Simulation summary

[rev-vdW-DF2] atomic O on the Pt(111) surface, the most weakly bound atom of an adsorbed layer of 10.6 O atoms/nm² (5 per cell), with the others left on the surface, most stable site (remark: the layer reconstructs the surface, and other reconstructions may be lower): smallest of the three oxygen vibration frequencies in the rigid-lattice approximation = 349 cm-1, O local vibrational mode (LVM) frequency, middle of three, host frozen = 411 cm-1, ν_max(O) (highest of 3 modes, fixed host) = 619 cm-1